Crystal; Symmetry; Functional; Highest polar longitudinal frequency [cm-1]; measured
leningradite PbCu3V2O8Cl2; -; r2SCAN and HSE06; 931; -
K2CoS2; Ibam; r2SCAN+rVV10 and HSE06; 337; -
KAsSe2; Cc; r2SCAN and r2SCAN+rVV10; 296; -
sodium platinum selenide (NaPt2Se3); P6_3mc, No. 186; DFT-r2SCAN; 229; -
AgC3O2N4H3; P-1; r2SCAN and r2SCAN+rVV10; 3220; -
Co1 Mg1 O12 P4; C2/c, No. 15; r2SCAN+U and HSE06; 1376; -
barium chromium tin oxide (Ba3CrSn2O9); C2/m, No. 12; r2SCAN+U and HSE06; 763; -
potassium mercury selenide (K6HgSe4); P6_3mc, No. 186; r2SCAN and r2SCAN+rVV10; 190; -
Li2MnBr4; Cmmm; r2SCAN+U and HSE06; 315; -
monoclinic YbO(OH); -; r2SCAN and HSE06; 3809; -
I3 Na1 O8; P-4, No. 81; DFT-r2SCAN; 833; -
manganese zirconium selenide (Mn2Zr3Se8); C2/m, No. 12; r2SCAN+rVV10 and PBEsol+U; 261; -
indium gallium oxide (InGaO3); R-3, No. 148; DFT-r2SCAN; 646; -
lutetium scandium oxide (Lu15ScO24); C2, No. 5; DFT-r2SCAN; 631; -
gadolinium hafnium oxide (Gd4Hf3O12); P-1, No. 2; r2SCAN and HSE06; 710; -
LiGdCl4; I41/a; r2SCAN and HSE06; 394; -
Bi6 O12 Te1; R-3, No. 148; DFT-r2SCAN; 682; -
H2 Na3 O6 Os1; P2_1/m, No. 11; r2SCAN and HSE06; 3589; -
cesium mercury iodide (Cs2Hg3I8); Cm, No. 8; r2SCAN and r2SCAN+rVV10; 162; -
Ca2ZnMoO6; P21/c; DFT-r2SCAN; 753; -
AlN; R3m; DFT-r2SCAN; 915; AlN (wurtzite, P63mc): zone-centre LO phonon 910 cm⁻¹ (polar optical phonon)
Ba3CaSn2; Ibam; DFT-r2SCAN; 170; -
strontium bismuth oxide (Sr2Bi2O5); Pnma, No. 62; DFT-r2SCAN; 668; -
InCrVF6; P312; r2SCAN+U and HSE06; 571; -